crystal, system, method, remark, incident electron energy at maximum ionization cross section [eV]
gaseous TeO(OH), name: hydroxooxotellurium, binary-encounter-Bethe (BEB) theory on G0W0 levels//ωB97X-D3(BJ), not checked against measurements, 78
gaseous InCl2(OH2), name: aquadichloroindium, binary-encounter-Bethe (BEB) theory on G0W0 levels//ωB97X-D3(BJ), not checked against measurements, 73
gaseous PCl, name: phosphorus monochloride, binary-encounter-Bethe (BEB) theory on G0W0 levels//ωB97X-D3(BJ), not checked against measurements, 62
gaseous AsHBr2, name: dibromoarsine, binary-encounter-Bethe (BEB) theory on G0W0 levels//ωB97X-D3(BJ), not checked against measurements, 58
gaseous ZnMe(SH), name: methyl(sulfanyl)zinc, binary-encounter-Bethe (BEB) theory on G0W0 levels//ωB97X-D3(BJ), not checked against measurements, 72
gaseous TeMe2, name: dimethyltellurium, binary-encounter-Bethe (BEB) theory on G0W0 levels//ωB97X-D3(BJ), not checked against measurements, 60
gaseous B2Cl4, name: diboron tetrachloride, binary-encounter-Bethe (BEB) theory on G0W0 levels//ωB97X-D3(BJ), not checked against measurements, 70
gaseous n-C3F7I, name: heptafluoro-1-iodopropane, binary-encounter-Bethe (BEB) theory on G0W0 levels//ωB97X-D3(BJ), not checked against measurements, 100
gaseous BBr3(py), name: tribromo(pyridine)boron, binary-encounter-Bethe (BEB) theory on G0W0 levels//ωB97X-D3(BJ), not checked against measurements, 66
gaseous InMeCl, name: chloro(methyl)indium, binary-encounter-Bethe (BEB) theory on G0W0 levels//ωB97X-D3(BJ), not checked against measurements, 69
gaseous SiMe2(NH2), name: amidodimethylsilicon, binary-encounter-Bethe (BEB) theory on G0W0 levels//ωB97X-D3(BJ), not checked against measurements, 68
gaseous Si(NMe2)2(NEtMe), name: bis(dimethylamido)(ethylmethylamido)silicon, binary-encounter-Bethe (BEB) theory on G0W0 levels//ωB97X-D3(BJ), not checked against measurements, 72
gaseous SiCl4(PMe3), name: tetrachloro(trimethylphosphine)silicon, binary-encounter-Bethe (BEB) theory on G0W0 levels//ωB97X-D3(BJ), not checked against measurements, 68
gaseous GaCp, name: (cyclopentadienyl)gallium, binary-encounter-Bethe (BEB) theory on G0W0 levels//ωB97X-D3(BJ), not checked against measurements, 70
gaseous SeEtCl, name: chloro(ethyl)selenium, binary-encounter-Bethe (BEB) theory on G0W0 levels//ωB97X-D3(BJ), not checked against measurements, 66
gaseous Si(OH)3(OEt), name: ethoxytrihydroxysilane, binary-encounter-Bethe (BEB) theory on G0W0 levels//ωB97X-D3(BJ), not checked against measurements, 86